rev-vdW-DF2 gives Sr4PbTeSe4 (I4/m, tetragonal) (remark: doubtful: it includes the strain energy of another functional's geometry) a mixing energy relative to Sr4PbSe5 and Sr4PbTe5 in the I4/m structure of 8.338 meV/atom.